DFT results

| Compound | Case | Theory | Remark | Oxygen K-edge photoabsorption onset (defined by σ reaching 0.25 Mb) [eV] | Spectral centroid E_c of the oxygen K-edge absorption in the range 528 to 548 eV [eV] | Energy position of peak 1 of 2 in the O K-edge X-ray absorption near-edge structure [eV] | O K-edge photoabsorption peak location (no. 2 of 2) [eV] |
|---|---|---|---|---|---|---|---|
| amorphous form of InGaZnO4 | O atom (neighbours Zn at 1.86 Å (which has 4 O), Ga at 2.03 Å (6 O), Zn at 2.11 Å (5 O), In at 2.24 Å (6 O)), non-defective cell, melt-quench realization 7, spectrum broadened by 1 eV, photon energies calibrated using the experimental ZnO peak | LAK with a full core hole on r2SCAN geometries | such values missed their lab check; a learned potential made the glass | 532.17 | 538.53 | 534.8 | 537.4 |